Formula & Theory & Remark & Radius of the largest interstitial hole, to the nearest nucleus [Å] \\
\hline
the Σ61 (954)[-111] symmetric tilt grain boundary in fcc Cu & DFT (r2SCAN) & a lower structure may exist & 2.00 \\